[rev-vdW-DF2] Cu(CF2C(O)CHC(CF3)O)(hfac) adsorbed on Al/Cu-terminated η2-CuAl(001) (axes b < c < a), hfac: hexafluoroacetylacetonate (remark: some starts fell apart, so it may be short-lived): longest C-F bond length within the adsorbate = 1.39 Å, Cu-C bond length within the adsorbate = 2.08 Å